Calculated properties

## AgGa(S1−xSex)2 (x = 0.375) (space group No. 122), randomly mixed alloy
r2SCAN meta-GGA results
E_form: -0.59 eV atom⁻¹

## orthorhombic Ba2InSbSe5 (space group No. 36), (0 1 0) face, outermost layer Se, subsurface Se, from the bulk band edges
r2SCAN+rVV10 results
electron affinity: 4.48 eV